First-principles data

Crystal & Symmetry & Case & Theory & Remark & ΔE_sub [eV] \\
\hline
VPO4F & C2/c & Ti substituting for V, 1 in 4 & r2SCAN meta-GGA & doubtful: it includes the strain energy of another functional's geometry & -2.47 \\
SrCaRu2O6 & Amm2 & H substituting for O (site 2 of 4), 1 in 18 & HSE06 hybrid DFT & - & 2.40 \\
Ti3Te & P1 & Cl substituting for Te (Cl(Te)), 1 out of 8 & r2SCAN meta-GGA & - & 0.74 \\
Ti2WCuAl8 & Amm2 & Ge substituting for Al (Ge(Al)) (next to 6 Al, 2 Cu, 2 Ti and 2 W), 1 out of 24 & PET-OMAD-S (machine-learned potential) & - & 0.22 \\
Hf4SiC2 & P2_1/m & Ge substituting for C (Ge(C)), 1 out of 8 & r2SCAN+SOC & doubtful: it includes the strain energy of another functional's geometry & 2.51 \\
Ca4Au3Sb & I4/mmm & Ag substituting for Au (Ag(Au)) (14-fold site), 1 out of 12 & r2SCAN meta-GGA & - & 0.93 \\
kesterite-type Cu₂ZnGeTe₄ & - & B dopant on a Zn site, 1 in every 5 substituted & r2SCAN+rVV10 & - & 2.57 \\
Pd13Al9 & P-3m1 & Sn substituting for Al (site 1 of 3), 1 in 18 & PET-OMat-S (machine-learned potential) & - & 0.83 \\
2Ha-tantalum diselenide & - & Pt substituting for Ta (Pt(Ta)), 1 out of 8 & DFT-LDA & doubtful: it includes the strain energy of another functional's geometry & 1.65 \\
ScHf5N6 & C2/m & S substituting for N (S(N)) (site 1 of 2), 1 out of 18 & r2SCAN+SOC & doubtful: it includes the strain energy of another functional's geometry & 2.85 \\
WPO5 & C2/c & F substituting for O (F(O)) (site 2 of 3), 1 out of 20 & r2SCAN meta-GGA & - & 1.16 \\
SrAu2Ge2 & Cmme & Al substituting for Ge (4-fold site), 1 in 12 & DFT (PBEsol) & - & -0.41 \\
Hg3ZnS2Se2 & Pmm2 & I substituting for S (I(S)) (next to 4 Hg), 1 out of 8 & DFT (PBEsol) & doubtful & 0.16 \\
CuHgSeBr & Pmma & Al substituting for Hg (Al(Hg)) (site 2 of 2), 1 out of 8 & PET-OMat-S+D3(BJ) (machine-learned potential) & - & -0.67 \\
Pd2Si & P31m & Mn substituting for Pd (11-fold site), 1 in 18 & DFT-LDA & doubtful: it includes the strain energy of another functional's geometry & 1.66 \\
Sc2Pd2Sn & P4/mbm & Ga substituting for Sn, 1 in 6 & PET-OMat-S (machine-learned potential) & - & 0.41 \\
theta-aluminium oxide & - & Ge substituting for Al (Ge(Al)) (4-fold site), 1 out of 24 & MS1 & doubtful: it includes the strain energy of another functional's geometry & 6.02 \\
beta-silicon nitride & P6_3/m & Ir substituting for Si (Ir(Si)), 1 out of 18 & r2SCAN meta-GGA & - & 7.81 \\
Zr3Ir4 & R-3 & Mn substituting for Ir (Mn(Ir)) (14-fold site), 1 out of 16 & MACE-MPA-0 (machine-learned potential) & - & 0.09 \\
Fe6CoNi5 & P4/mmm & Pt substituting for Co (Pt(Co)), 1 out of 4 & r2SCAN meta-GGA & - & -0.55 \\
NaVO2F2 & P2_1 & K substituting for Na (K(Na)), 1 out of 4 & r2SCAN+rVV10 & - & 0.01 \\
Sr2MgTeO6 & C2/m & Se substituting for O (5-fold site), 1 in 24 & r2SCAN meta-GGA & - & 5.37 \\
NaTlO2 & P6_3/mmc & Hg substituting for Na (Hg(Na)), 1 out of 8 & HSE06 hybrid DFT & - & 3.02 \\
MgRu6As4 & P-6m2 & Pt substituting for Ru (Pt(Ru)) (4-fold site), 1 out of 18 & vdW-DF-cx & doubtful: it includes the strain energy of another functional's geometry & -0.46 \\
Fe5Ni4 & I4/mmm & Co substituting for Fe (Co(Fe)) (next to 4 Fe and 8 Ni), 1 out of 15 & PET-OMat-S (machine-learned potential) & - & -0.17 \\
CsCl-type PdAl & - & Ge substituting for Al (Ge(Al)), 1 out of 16 & DFT (PBEsol) & - & 1.39 \\
stannite-type Cu2HgSiTe4 & - & Zn substituting for Hg (Zn(Hg)), 1 out of 5 & r2SCAN meta-GGA & - & -0.61 \\
Ba3Sr2In4 & P-3m1 & Hf substituting for Sr, 1 in 8 & HSE06 hybrid DFT & doubtful: it includes the strain energy of another functional's geometry & 1.65 \\
ZrS & I41md & Bi substituting for Zr, 1 in 18 & HSE06 hybrid DFT & doubtful: it includes the strain energy of another functional's geometry & 5.10 \\
TiGaF6 & R-3 & Sn substituting for Ti (Sn(Ti)), 1 out of 4 & r2SCAN meta-GGA & doubtful: the run may have ended in a false, metastable or unconverged electronic or spin state & 4.12 \\
LaCu4Ga & F-43m & Ni substituting for Cu (Ni(Cu)), 1 out of 16 & DFT-LDA & doubtful: it includes the strain energy of another functional's geometry & -0.07 \\
Sc3N2 & P-3m1 & P substituting for N, 1 in 14 & r2SCAN meta-GGA & - & 2.53 \\